First-principles data

| compound | space group | method | result | measured |
|---|---|---|---|---|
| V2Fe4BeSi | No. 166 | DFT (r2SCAN) | theoretical density 7.23 g cm⁻³; energy above the convex hull of competing phases 21 meV/atom; cohesion energy 4.82 eV per atom | - |
| Cs2SrSnI6 | No. 14 | DFT (r2SCAN) | theoretical density 4.37 g cm⁻³; energy above the convex hull of competing phases -1 meV/atom | - |
| Na2CuO2 | No. 71 | r²SCAN+U | theoretical density 3.62 g cm⁻³; energy above the convex hull of competing phases 16 meV/atom | - |
| TiMn7Ni8As8 | No. 216 | DFT (r2SCAN) | theoretical density 7.02 g cm⁻³; energy above the convex hull of competing phases 2 meV/atom; cohesion energy 4.11 eV per atom; electronic density of states at the Fermi level N(E_F) 0.30 per eV per atom | - |
| ordered Sc0.25Al0.75N | No. 8 | DFT (r2SCAN) | theoretical density 3.33 g cm⁻³; energy above the convex hull of competing phases 157 meV/atom; cohesion energy 5.86 eV per atom | - |
| SrCaSn | No. 62 | DFT (r2SCAN) | theoretical density 3.90 g cm⁻³; energy above the convex hull of competing phases -36 meV/atom; cohesion energy 3.18 eV per atom | - |
| NbBi2Sb | No. 8 | r²SCAN+rVV10 | theoretical density 8.93 g cm⁻³; energy above the convex hull of competing phases 170 meV/atom; cohesion energy 3.68 eV per atom; electronic density of states at the Fermi level N(E_F) 0.48 per eV per atom | - |
| antifluorite Rb2O | - | DFT (r2SCAN) | theoretical density 4.04 g cm⁻³; energy above the convex hull of competing phases -129 meV/atom; cohesion energy 2.50 eV per atom | density 4 g/cm³ (cubic, 298 K), cohesive energy 2.56 eV per atom (atomization enthalpy at 298 K, from measured heats, thermochemical cycle) |